## CaMoO4 (P4/nbm)
DFT (r2SCAN) results
mass density: 4.33 g/cm³
formation energy ΔEcp relative to the most competing phases: 43 meV/atom
atomization energy per atom: 5.89 eV atom⁻¹
experiment: CaMoO4 (tetragonal, I41/a): density 4.255 g/cm³ (X-ray density)

## BaRu2Sn2 (Fddd)
DFT (r2SCAN) results
mass density: 7.59 g/cm³
formation energy ΔEcp relative to the most competing phases: 150 meV/atom
atomization energy per atom: 4.50 eV atom⁻¹
total DOS at the Fermi energy: 0.12 per eV per atom

## RbPdAuCl4 (P-1)
r²SCAN+rVV10 results
mass density: 4.70 g/cm³
formation energy ΔEcp relative to the most competing phases: 60 meV/atom
atomization energy per atom: 3.10 eV atom⁻¹
total DOS at the Fermi energy: 0.07 per eV per atom

## thallous fluoride (Pbcm)
r²SCAN+rVV10 results
mass density: 9.07 g/cm³
formation energy ΔEcp relative to the most competing phases: -239 meV/atom
atomization energy per atom: 3.51 eV atom⁻¹
experiment: density 8.23 g/cm³ (277 K), cohesive energy 582 kJ/mol (heats of formation)

## ScAlN2 (R-3m)
DFT (r2SCAN) results
mass density: 4.23 g/cm³
formation energy ΔEcp relative to the most competing phases: 182 meV/atom

## CaPd2Ge2 (P4/nmm)
DFT (r2SCAN) results
mass density: 7.04 g/cm³
atomization energy per atom: 4.31 eV atom⁻¹
total DOS at the Fermi energy: 0.45 per eV per atom

## ThMn2Al2 (I4/mmm)
DFT (r2SCAN) results
mass density: 6.61 g/cm³
formation energy ΔEcp relative to the most competing phases: 44 meV/atom
atomization energy per atom: 4.21 eV atom⁻¹
total DOS at the Fermi energy: 0.45 per eV per atom

## MnTh2N3 (Immm)
DFT (r2SCAN) results
mass density: 10.76 g/cm³
formation energy ΔEcp relative to the most competing phases: -15 meV/atom
atomization energy per atom: 6.48 eV atom⁻¹
total DOS at the Fermi energy: 0.25 per eV per atom
experiment: density 10.796 g/cm³ (from lattice constants)